[r²SCAN] SrGa6 (P4/mmm): cell volume per atom = 20.8 Å³ per atom
[r²SCAN] In3PAsSb (Pm), uniaxial ε_[100] = -3.6%, ε_⊥ = 0 (remark: doubtful): k at 589 nm = 0.830
[r²SCAN+D3(BJ)] SNF3 (Pnma), under an applied pressure of 2 GPa: harmonic mean of the directional hole effective masses = 2.353 m0
[DFT-LDA] CaSbO3 (C2/m), at the lattice parameters of SrSbO3: harmonic mean of the directional hole effective masses = 1.204 m0